{"formula": "Al3Ru2", "sg": "I4/mmm", "case": "freestanding 0.71 nm thick membrane with (001) surface orientation, made, atomic layers: 5, termination: Al on Ru (both faces), unrelaxed first interlayer spacing: 1.26 Å, temperature: 300 K, current direction: [110]", "xc": "PBEsol + non-self-consistent spin-orbit coupling on rescaled r2SCAN geometries", "remark": "not checked against measurements", "ballistic electrical conductance per unit transverse length [G₀/nm]": 4.20, "conductance per unit cross-section in the ballistic limit [×10¹⁵ S/m²]": 0.456, "per-area ballistic conductance ratio (G/A)/(G/A)_bulk": 0.893, "bulk-normalized conductivity (CRTA, same τ as bulk)": 1.20}